Simulation summary

1. hexagonal NbSi2 (0001)/cubic Ge (100), lattice match 3: r²SCAN+rVV10 with HSE06 band edges (remark: this method failed a lab check: a barrier's change between two metals on one substrate) Schottky barrier Φn 0.656 eV, Schottky barrier Φp 0.0145 eV
2. monoclinic TaON (111)/monoclinic ZrO2 (111) stack, lattice match 2: r²SCAN+rVV10 work of separation W_sep 3.44 J/m², shortest interfacial contact distance 2.03 angstrom, dipole potential step across the interface 0.413 eV